First-principles data

YSc2Se3 (space group P-3m1, no. 164) (on the lattice of YSc2S3) was studied in SCAN+rVV10, where its density of states within about 0.2 eV of the Fermi level equals 0.448 states/eV per atom.
Y2PtZn (space group P4/mmm, no. 123) (on the lattice of Y2NiZn) was studied in AM05, where its density of states within about 0.2 eV of the Fermi level equals 0.635 states/eV per atom and its mean Fermi velocity equals 4.145 10⁵ m/s.
Within DFT-PBEsol, Ni7Zn3 (space group C2/m) is found to have a density of states within about 0.2 eV of the Fermi level of 0.968 states/eV per atom, a spin polarisation near the Fermi level of -33.22 % and a largest spin moment on one atom of 0.296 μB.
Within rev-vdW-DF2, HfTiSe4 (space group C2/m, no. 12) is found to have a density of states within about 0.2 eV of the Fermi level of 0.221 states/eV per atom.